First-principles data

| Formula | System | Theory | Remark | Log10 of the lowest-barrier hop's rate per second (charge 0, the vacancy moves, at 100 °C) | Log10 of the lowest-barrier hop's rate per second (charge 0, the vacancy moves, at 250 °C) | Log10 of the lowest-barrier hop's rate per second (charge 0, the vacancy moves, at 400 °C) |
|---|---|---|---|---|---|---|
| low-density amorphous InGaZnO$_{4}$ (5.24 g/cm³) with an O vacancy | averaged over sites | HISS + transition-state theory with r2SCAN prefactors | a learned potential made the glass; not checked against measurements; in r2SCAN it would probably ionise first at most sites; a larger cell would probably lower r2SCAN's barrier at most sites | -10.4 | -3.5 | 0.4 |